crystal, space group, case, theory, remark, result
Ge(111) terminated with one H per outermost Ge atom, -, "etch step (*Ge)GeI3 + I2(g) → *GeI + GeI4(g) (I2 breaking the last Ge-Ge back bond; once the site has reacted with 2 HI), 1.25 nm² surface cell", r2SCAN+rVV10, -, "ZPE correction to the adsorption energy before reaction 0.01 eV; ΔE_ZPE for the reaction, from isolated reactants to isolated products 0.01 eV"
bare La₂O₃(0001) in its hexagonal polymorph, -, "ordered monolayer of the thiol C6H6S (R-SH → RS* + H*, R = phenyl, H* on a surface anion), 3.74 molecules/nm², 2 per cell", r2SCAN+rVV10 on rev-vdW-DF2 geometries, this kind of calculation missed its lab check; such changes were mostly too negative; includes a rearrangement of the surface, coating-induced vacuum level shift without band bending 0.20 eV
"β-Si3N4(10-10) with 4.5 NH2 and 4.5 NH per nm², after replacing 1.5 NH2 per nm² by Br", -, 1.32 nm² cell, r2SCAN+rVV10, -, valence-band maximum (VBM) of the upper half-slab on the absolute vacuum scale -5.37 eV; LUMO level of the upper half of the slab relative to vacuum -1.02 eV
cluster of 6 Mg atoms on Ag(111), -, most stable 3D or vertical isomer, r2SCAN+rVV10, -, shortest Mg-Mg distance in the cluster 2.93 Å; min. distance to a surface silver atom 2.65 Å; sum of the Hirshfeld spin moments of the cluster atoms 0.0 μ_B; adhesion energy from a single-point free-cluster reference at the supported geometry (positive if bound) 8.00 eV
"ZnSe:Cu (F-43m, N_Cu = 6.9×10²⁰ cm⁻³, 3.12% of Zn sites)", -, "periodically doped with neutral impurities, r2SCAN cell parameters from before doping, excluding SOC", r²SCAN, not checked against measurements; its carriers are neither clearly free nor bound, M_tot per dopant 0.88 μ_B; local magnetic moment of Cu 0.25 μ_B; spin magnetic moment on the atoms coordinating Cu 0.20 μ_B
electron-attachment-induced fragmentation of vapor-phase TiCl₃(O₂CH) into TiCl₂(O₂CH)⁻ and neutral Cl, -, -, CCSD(T)//ωB97X-D3(BJ), not checked against measurements; a large triples correction, thermodynamic threshold energy at 0 K 1.92 eV
amorphous InGaZnO4 (cooled at 3 K/ps), -, "Ga atom (bonded to 4 O; 3.83 Å from the defect) at an O vacancy with one H 3.4 Å away (charge -1; as H on metal; the missing O was bonded to 2 Ga and 2 Zn; the metals nearest to the vacant site are Zn at 1.3 Å, Zn at 1.6 Å, Ga at 2.3 Å, In at 2.8 Å and Ga at 3.2 Å)", HSE06 on r2SCAN geometries, "such values missed their lab check; a learned potential made the glass; it may ionize in a larger cell; metals trap two of the electrons, and in HSE06 such forms are almost never as stable as charge +1; the sign means little, as η is near 1", ⁷¹Ga quadrupolar coupling constant C_Q 18.7 MHz
AsGa, "F-43m, no. 216", "carbon replacing gallium at the arsenic core of the Lomer edge dislocation, Burgers vector 1/2⟨110⟩, line along ⟨110⟩, glide plane (001), core structure: 5/7 ring, one defect per 16.0 Å of line", dielectric-dependent r2SCAN hybrid on r2SCAN geometries, "the same calculation in r2SCAN missed its lab check in Si; includes the potential of a charged line, which depends on the cell; the crystal between the cell's cores is strongly sheared", "E_b to the dislocation (q = +1, E_b > 0 attractive) 1.17 eV"
wurtzite AlN, P63mc, "Ge on Al's site next to a vacancy of Al, charge 0, spin 1, about C1 symmetry, nucleus: Al with 4 N at 1.87 to 1.91 Å, 4.6 Å from the atom with the most spin", r2SCAN on HSE06 geometries, the isotropic part lacks core polarization, isotropic component of the aluminum-27 hyperfine interaction -13.8 MHz; b(²⁷Al) = (A_∥ − A_iso)/2 0.40 MHz
HfZrO4, Pc, "F on O's site next to Ga on Hf's site, polar orthorhombic phase, Hf and Zr in alternate (001) planes, charge -1, spin 1/2, on the O site with 2 Hf and 1 Zr at a mean 2.11 Å, about C1 symmetry, nucleus: Hf with 7 O at 2.04 to 2.26 Å, 3.5 Å from the atom with the most spin", DD-PBE0 on HSE06 geometries, this charge is never the stable one; the isotropic part lacks core polarization, ¹⁷⁷Hf isotropic hyperfine parameter a_iso 6.14 MHz; ¹⁷⁷Hf dipolar HFC A_dip (A∥ = A_iso + 2A_dip) 0.59 MHz
"amorphous mixed oxide of indium, gallium and zinc in the atomic proportions 2:3:1", -, "In atom (bonded to 6 O; 3.47 Å from the defect) at an O vacancy (charge +2; the missing O was bonded to 2 In and 2 Ga; nearest metals Ga at 2.1 Å, In at 2.3 Å, Ga at 2.4 Å, In at 2.7 Å and Ga at 3.3 Å)", HSE06 on r2SCAN geometries, "such values missed their lab check, which had only other elements; a learned potential made the glass", C_Q (e²qQ/h) of ¹¹⁵In -249 MHz
pristine Ni(111), -, "ordered monolayer of the thiol C12H23F3S (R-SH → RS* + ½ H2, R = 12,12,12-trifluorododecyl), 3.21 molecules/nm², 1 per cell", BEEF-vdW on rev-vdW-DF2 geometries, not checked against measurements; uncertain by about 0.2 μB, m_spin(coated FM slab) − m_spin(uncoated FM slab) -0.6 μB per molecule
the MnP-type PtSi(010) / 7 atomic planes of N-terminated rock-salt TiN(111) / MnP-type PtSi(010) junction, -, "listed from the bottom up, matched at 3:13:3 surface cells, strained by up to 2.8%, each crystal's close-packed rows turned from the last one's by 1° then 1°", GGA-PBEsol, the same calculation in r2SCAN missed its lab check; an idealized interface; a lower structure may exist, adhesion work of the lower PtSi–TiN interface 2.55 J/m²
non-crystalline Ga-Zn oxide of metal composition Ga:Zn = 5:1, -, "O atom (bonded to 3 Ga; 3.12 Å from the defect) at an O vacancy (charge +2; the missing O was bonded to 3 Ga; nearest metals Ga at 1.5 Å, Ga at 2.0 Å, Ga at 2.8 Å, Ga at 3.0 Å and Ga at 3.4 Å)", LAK on r2SCAN geometries, such values missed their lab check; a learned potential made the glass, ¹⁷O C_Q 5.68 MHz
Cu(hfac)(cod) adsorbed on Al/Cu-terminated η2-CuAl(001) (axes b < c < a), -, "cod: 1,5-cyclooctadiene, hfac: hexafluoroacetylacetonate", detailed balance with unit sticking on rev-vdW-DF2, "this method missed its lab check on binding energies; an adsorbed state has a lower form, perhaps behind a barrier; some starts fell apart, so it may be short-lived", log10 k_des (s⁻¹) at 200 °C -14.7; log10 k_des (s⁻¹) at 300 °C -8.7; log10 k_des (s⁻¹) at 400 °C -4.5
extra H atom at an interstitial site near the amorphous La₂O₃/amorphous SiO₂ interface, -, "3.0 Å deep in the a-La₂O₃ layer measured from interface 2, with bonds to 1 La and 1 O when charged +1, and to 3 La when charged -1", HISS, "one site in one model; one charge is only metastable; the H stays a proton, with its electrons on the stack's own atoms; not converged with the cell's size; its depth differs with its charge; the same calculation in HSE06 missed its lab check", (+1/0) charge transition level above the a-La₂O₃ VBM 5.36 eV
monoclinic O₂Zr, -, "rhodium-on-zirconium substitution (Rh_Zr), net charge -3 e", r²SCAN, such values missed their lab check, "initial-state chemical shift of the oxygen 1s binding energy, referenced to the perfect lattice, for the atom with the higher value of 2 distinct kinds lying 3.2 Å from the centre of the defect -0.44 eV; initial-state O 1s core-level shift ΔE_B with respect to the perfect crystal for the atom at 3.6 Å from the defect centre -0.45 eV"
zinc-blende InP, "F-43m, no. 216", "magnesium–hydrogen complex (Mg_In–Hᵢ), charge 0, C3v symmetry, local vibrational mode: the 5th highest of 8, mostly of atoms other than the defect's H and Mg, in a phonon gap", r²SCAN, "its lab check passed, but had no case like this; the cell may be too small", mode frequency (harmonic) 283 cm⁻¹
RhSi, "Pnma, no. 62", gallium-on-rhodium substitution (Ga_Rh), r²SCAN, -, "Ga Bader charge 0.42 e; Ga site moment, m(Ga) 0 μ_B; trace of the relaxation volume tensor 4.3 Å3; nearest Ga–Si separation 2.49 Å; nearest Ga–Rh separation 2.70 Å"
"InAs (110) surface, otherwise clean", -, "reaction Ga(C2H5)2* → GaC2H5* + H* + C2H4(g) (β-hydride elimination; the group's β H atom goes to a surface In atom that is bonded to its site) at two bonded surface atoms (In-H and As-Ga(C2H5)2), 1.57 nm² surface cell", r2SCAN+rVV10, not checked against measurements, "net reaction energy to the desorbed, separated products 1.58 eV; reaction energy with products still adsorbed 1.02 eV; desorption energy of the gaseous product 0.57 eV"
monoclinic HfO₂, -, "vacancy–vacancy complex (V_O–V_O), at O sites with 4 Hf neighbors (average 2.20 Å) and 4 Hf neighbors (average 2.20 Å), spin moment 0 μB in the 0 charge state and 1 μB in the -1 charge state, with the 0 charge state in a metastable structure", HSE, the host also self-traps holes; such values missed their lab check, photoluminescence linewidth at 0 K for recombination of a valence-band hole with the defect in charge state -1 0.44 eV
non-crystalline In-Zn oxide of metal composition In:Zn = 5:1, -, "O atom (bonded to 1 In and 3 Zn; 3.13 Å from the defect) at an O vacancy holding two H (charge +2; as one H on metal and a hydroxyl; the missing O was bonded to 2 In and 1 Zn; nearest metals Zn at 1.9 Å, In at 2.3 Å, In at 2.5 Å, Zn at 2.7 Å and In at 3.4 Å)", HSE06 on r2SCAN geometries, such values missed their lab check; a learned potential made the glass, ¹⁷O C_Q -0.41 MHz
thermal ALD of Ir on Ir(211) using Ir(hfac)(CO)₂ followed by N₂H₄, -, "doses: 10 Pa for 2 s then 100 Pa for 10 s, with 5 s purges, hfac: hexafluoroacetylacetonate", a mean-field microkinetic model on rev-vdW-DF2 (worse than guessing on published processes), "this model missed its lab check; every site acts as a step edge in the model; the precursor already loosens a ligand as it lands; the model has no sink for the precursor's carbon, so any that stays limits growth; no sign that the precursor is stable; the precursor may go on decomposing, so the real window may end far lower; the film may be impure", "ALD process window, max. temperature (50–400 °C scanned) 400 °C"
near-interface O vacancy complexed with 2 F atoms at a-Al₂O₃/β-Ga₂O₃(-201), -, "in the amorphous Al₂O₃, 0.7 Å away from interface 2", TASK, one site in one model; one charge is only metastable; the glass itself may hold the carrier; includes a wider rearrangement of the stack; the same calculation in HSE06 missed its lab check, ε(+1/0) above the β-Ga₂O₃ valence band maximum 0.03 eV
a single Co adatom on Cu(110) under 3% of biaxial tension, -, -, r2SCAN+rVV10, "the adatom is metastable, as it's lower once it enters or rearranges the surface", energy change for site exchange with a surface atom -0.075 eV
α-Ga₂O₃, -, "interstitial magnesium (Mgᵢ), q = +2, without phonon-carrier scattering, orientational average", r2SCAN + T-matrix and Boltzmann transport, this method missed its lab check on dopants that give free carriers; the defect's scattering is probably a little low, "lattice thermal conductivity κ_L (300 K, 1e17 defects/cm³) 16.3 W m⁻¹ K⁻¹; phononic thermal conductivity at 300 K with 1 × 10¹⁸ defects per cubic centimeter 16.3 W m⁻¹ K⁻¹; 300 K lattice thermal conductivity at a defect density of 1E19 cm-3 15.9 W m⁻¹ K⁻¹; lattice thermal conductivity (LTC) with 1 × 10^20 defects/cm^3 at T = 300 K 13.4 W m⁻¹ K⁻¹; k_L (300 K, defect conc. 1e21 cm⁻³) 7.76 W m⁻¹ K⁻¹"
V_O–NH complex near the a-HfO₂/monolayer WS₂ interface, -, "in the amorphous HfO₂, 1.1 Å away from interface 1", r2SCAN+rVV10, one site in one model; one charge is only metastable; the glass itself may hold the carrier; the passivant doesn't stay bonded at the defect; the same calculation in HSE06 missed its lab check, "E_t − E_V (+3/+2, ML WS₂) -0.90 eV"
bond-breaking step CH₃CH(CH₃)OH* → CH₃CH(CH₃)O* + hydrogen adatom on ruthenium (0001) with a preadsorbed CO density of 9.8 nm⁻², -, surface cell area 1.02 nm², RPBE//rev-vdW-DF2, "the barrier may be too high, as the path starts above the reactants' lowest state; the reactant is unbound in this method, so this means little", energy barrier for the surface reaction from the adsorbed initial state 1.30 eV
"Sc single atom on pristine InSe monolayer, free-standing", -, as adsorbed, r2SCAN+rVV10, -, net Bader charge of Sc 1.58 e; atomic moment of scandium by Hirshfeld analysis 0.33 μ_B; total magnetization 1 μ_B; closest Sc–Se distance 2.58 Å; closest Sc–In distance 2.79 Å
S at the transition state for diffusion into the stepped Rh(211) surface, -, "sulfur coverage 1.4 nm⁻², connecting the most favorable sites at most 2.15 Å and 2.15–4.3 Å beneath the surface", rev-vdW-DF2, the saddle leads to a state with a displaced host atom, vibrational wavenumber of S in the frozen host (lower of two modes normal to the path) 393 cm⁻¹; higher of the two S vibrational frequencies perpendicular to the path (host atoms fixed) 443 cm⁻¹
amorphous In-Ga-Zn oxide (In:Ga:Zn = 1:3:6), -, "O atom (bonded to 1 In and 3 Zn; 3.54 Å from the defect) at an O vacancy holding two H (charge +2; as one H on metal and a hydroxyl; the missing O was bonded to 1 Ga and 3 Zn; nearest metals Ga at 1.6 Å, Zn at 2.1 Å, Zn at 2.1 Å, Zn at 2.6 Å and In at 3.4 Å)", HSE06 on r2SCAN geometries, such values missed their lab check; a learned potential made the glass, ¹⁷O C_Q -2.66 MHz
MoSi₂, "I4/mmm, no. 139", "diffusion of interstitial oxygen, easiest diffusion direction, lying in (001)", r2SCAN+rVV10 + harmonic transition-state theory on rescaled r2SCAN geometries and vibrations, not checked against measurements, log₁₀ D (D in m²/s) at 100 °C -18.0; log₁₀ D (D in m²/s) at 400 °C -12.5; log₁₀ D (D in m²/s) at 800 °C -10.0; apparent activation energy of the diffusion coefficient at 400 °C 0.91 eV; log10 of the diffusion pre-exponential factor D_0 (m²/s) at 400 °C -5.7